| Compound | Space group | Case | Functional | Remark | Result |
|---|---|---|---|---|---|
| Ni3Cu4 | C2/m | (100) surface, 16.1 Å film | r2SCAN | - | near-Fermi-level density of states (DOS, window half-width ≈ 0.2 eV) 0.737 states/eV per atom; spin polarization near the Fermi level -50.16 %; maximum site-projected spin moment 0.800 μB |
| potassium barium bismuth hydride K$_{2}$BaBiH | P2/m, #10 | $\mathrm{La_{Ba}}$, 1 in 6 | PBEsol | doubtful | substitution energy 0.81 eV |
| intermetallic Ni$_{4}$Zn | - | (110)-oriented film, about 12 Å thick ({210} on the underlying cubic axes), with Co for the outermost Ni | HISS | doubtful | electron work function 3.88 eV |
| ruthenium boride RuB | P6$_{3}$/mmc, #194 | (10$\bar{1}$0) surface, 4.9 Å film | vdW-DF-C09 | - | electron work function 5.27 eV |
| RuNi | P3m1 | (11-20) surface, 3.9 Å film | r2SCAN | doubtful | electron work function 4.30 eV |
| rubidium lithium iridium hydride Rb$_{2}$LiIrH$_{6}$ | P$\bar{3}$m1, #164 | (11$\bar{2}$0) surface, 11.8 Å film | PBEsol | - | specific surface energy 0.32 J m-2 |
| AuNiBi2 | P-3m1 | (10-10) surface, 11.3 Å film | r²SCAN+rVV10 | - | electron work function 4.24 eV |
| Hf2Ta2S3Se5 | Pm | - | rev-vdW-DF2 | - | calculated electronic band gap 0.00 eV |
| TiFePt2 | P4/mmm | - | r2SCAN | doubtful | length of lattice vector a 3.870 Å; cell parameter along the c axis 3.835 Å |
| intermetallic BaRh$_{2}$In$_{5}$ | - | (010)-oriented film, about 8 Å thick (on the ordered crystal's own axes) | PBEsol | - | calculated electronic band gap 0.00 eV |
| intermetallic CaAuIn$_{2}$ (0 0 1) | Cmcm, #63 | 11.3 Å film | HSE06 | doubtful: it includes the strain energy of another functional's geometry | specific surface energy 0.98 J m-2 |
| ordered Cd$_{0.5}$Zn$_{0.5}$S$_{0.75}$Se$_{0.25}$ | R3m, #160 | - | LDA | doubtful: it includes the strain energy of another functional's geometry | formation energy from the elements -0.69 eV/atom |
| niobium manganese silicide Nb$_{2}$MnSi$_{2}$ | P4/mbm, #127 | - | PBEsol | not the ground state | polycrystalline shear wave velocity 4.141 km s⁻¹; Debye characteristic temperature from elastic data 561.9 K |
| cesium lithium cadmium oxide CsLiCd$_{3}$O$_{4}$ | Cm, #8 | - | HSE06 | - | calculated electronic band gap 2.32 eV |
| intermetallic MgLaPd$_{2}$ (11$\bar{2}$0) | R$\bar{3}$m, #166 | 9.0 Å film | PBEsol | - | near-Fermi-level density of states (DOS, window half-width ≈ 0.2 eV) 0.604 states/eV per atom |
| intermetallic Sr$_{2}$Pt$_{3}$NiAl$_{4}$ | C222, #21 | $\mathrm{Hf_{Sr}}$, 1 in 6 | r2SCAN | - | substitution energy 1.03 eV |
| intermetallic CaMg$_{3}$ (10$\bar{1}$0) | P6$_{3}$/mmc, #194 | 11.7 Å film | optB88-vdW | doubtful | near-Fermi-level density of states (DOS, window half-width ≈ 0.2 eV) 0.565 states/eV per atom |
| ordered In$_{0.5}$Ga$_{0.5}$P$_{0.5}$Sb$_{0.5}$ (11$\bar{2}$0) | P3m1, #156 | 6.3 Å film | PET-MAD-S 1.6 (machine-learned potential) | - | specific surface energy 0.38 J m-2 |
| ordered MgSn$_{0.5}$Si$_{0.5}$P$_{2}$ | I$\bar{4}$, #82 | - | TASK | - | calculated electronic band gap 2.31 eV |
| L12 Ag$_{3}$In | - | - | sX-LDA | - | near-Fermi-level density of states (DOS, window half-width ≈ 0.2 eV) 0.264 states/eV per atom; mean Fermi velocity ⟨v$_{F}$⟩ 14.14 10⁵ m/s |
| indium gallium aluminum arsenide In$_{2}$GaAl$_{3}$As$_{6}$ | P1, #1 | - | PBEsol | - | calculated widest DOS gap near the Fermi level E$_{F}$ 0.659 eV; calculated energy separation between the highest filled and lowest empty states 0.659 eV |
| nickel tin antimonide NiSnSb | R$\bar{3}$m, #166 | - | r2SCAN | - | length of lattice vector a 4.523 Å; cell parameter along the c axis 21.15 Å |
| intermetallic Sc$_{3}$Ir$_{2}$Zn | P4/mmm, #123 | - | r2SCAN | - | near-Fermi-level density of states (DOS, window half-width ≈ 0.4 eV) 0.406 states/eV per atom |
| barium strontium platinum germanide BaSrPtGe | R3m, #160 | (11$\bar{2}$0) surface, 11.0 Å film | mBEEF | - | electron work function 2.85 eV |